Calculated properties

| Compound | Case | Theory | Remark | Dissociation energy at 0 K [eV] |
|---|---|---|---|---|
| RhH(CO)₃ → RhH(CO)₂ + CO (gas phase) | - | CCSD(T)//ωB97X-D3(BJ) | not checked against measurements | 1.45 |
| the gas-phase dissociation Ga(OMe)3 → Ga(OMe)2 + OCH3 | - | r2SCAN-D4//ωB97X-D3(BJ) | not checked against measurements | 3.40 |
| gas-phase dissociation Ga(SMe)3 → Ga(SMe)2 + SMe | - | ωB97M-V//ωB97X-D3(BJ) | not checked against measurements | 3.33 |
| Cl atom loss from gaseous MoCl(NH₂) to form Mo(NH₂) | - | ωB97M-V//ωB97X-D3(BJ) | not checked against measurements; a structure keeps a stray imaginary mode | 4.45 |
| O atom loss from gaseous OsO₄ to form OsO₃ | - | B2GP-PLYP-D3(BJ)//ωB97X-D3(BJ) | not checked against measurements | 4.81 |
| gas-phase dissociation Ni(OH)(acac) → Ni(OH) + acac | acac: acetylacetonato | PBE0-D3(BJ)//ωB97X-D3(BJ) | not checked against measurements | 4.19 |
| gas-phase dissociation CuCl(CNMe) → Cu(CNMe) + Cl | CNMe: methyl isocyanide | CCSD(T)//ωB97X-D3(BJ) | not checked against measurements | 5.34 |
| the gas-phase dissociation BEtCl2 → BEtCl + Cl | - | PBE0-D3(BJ)//ωB97X-D3(BJ) | not checked against measurements | 5.15 |
| H atom loss from gaseous SnH₂F₂ to form SnHF₂ | - | CCSD(T)//ωB97X-D3(BJ) | not checked against measurements | 3.14 |
| gas-phase dissociation InMe2(O2CH) → InMe(O2CH) + CH3 | - | ωB97M-V//ωB97X-D3(BJ) | not checked against measurements | 2.82 |
| O atom loss from gaseous ScOCl to form ScCl | - | ωB97M-V//ωB97X-D3(BJ) | not checked against measurements; a ground state's spin is unsure; spin-contaminated | 6.90 |
| gas-phase dissociation InMe2Br → InMe2 + Br | - | CCSD(T)//ωB97X-D3(BJ) | not checked against measurements | 3.80 |
| gas-phase dissociation AlCl2(hfac) → AlCl(hfac) + Cl | hfac: hexafluoroacetylacetonato | B2GP-PLYP-D3(BJ)//ωB97X-D3(BJ) | not checked against measurements | 4.54 |
| gas-phase dissociation SbH2(NHMe) → SbH(NHMe) + H | - | ωB97M-V//ωB97X-D3(BJ) | not checked against measurements | 2.68 |
| CHF₂OCH₃ → CHF₂O + CH₃ (gas phase) | parent molecule: difluoromethyl methyl ether | ωB97M-V//ωB97X-D3(BJ) | not checked against measurements | 3.89 |
| the gas-phase dissociation AlMeCl2 → AlCl2 + CH3 | - | B2GP-PLYP-D3(BJ)//ωB97X-D3(BJ) | not checked against measurements | 3.49 |